Calculated properties

Calculations on the [Te(C6H6O7)(OH)2(H2O)] species in an aqueous medium (distorted octahedral, singlet, ligand bound by 1 alcohol O and 2 carboxyl O, protonated at carboxyl O ×2; ligand, in any protonation state: citrate) with B3LYP-D4/C-PCM with no outer waters yield a bond length from Te to the ligand's alcohol O of 2.016 angstrom, a shortest Te–O bond distance to the ligand's carboxyl O of 2.269 angstrom, a Te–O(ligand carboxyl) bond length (max.) of 2.829 angstrom, a shortest Te–O(hydroxo) bond distance of 1.965 angstrom, a longest Te–O(hydroxide) bond length of 1.990 angstrom and a Te–OH2 bond length of 2.697 angstrom.